amorphous Zn52In29Si19 oxide | r²SCAN+rVV10 (remark: a learned potential made the glass) | mass density ρm: 5.371 g/cm3 | Young's modulus (Y): 91.1 GPa | average cation coordination: 4.55 | mean bond length ⟨d⟩: 1.987 angstrom | formation energy relative to the pure elements: -1.96 eV/atom
non-crystalline Al0.52Zr0.31Ta0.17O1.825 | r²SCAN with HSE06's shift (remark: a learned potential made the glass) | calculated optical band gap (Tauc): 5.07 eV | index of refraction at 633 nm: 1.953
amorphous Ge30Se61Te9 | r²SCAN (remark: a learned potential made the glass) | zero-frequency dielectric constant: 9.35
non-crystalline HfSiAlOxNy (Hf:Si:Al = 69:25:6, O:N = 78:22) | r²SCAN (remark: a learned potential made the glass) | zero-frequency dielectric constant: 15.9